First-principles data

Ba2LaTaO6 in Fm-3m
functional: GGA-PBEsol
mean atomic volume: 16.2 Å3/atom

Nb5Hf2 in R-3m
functional: r²SCAN
mean atomic volume: 19.1 Å3/atom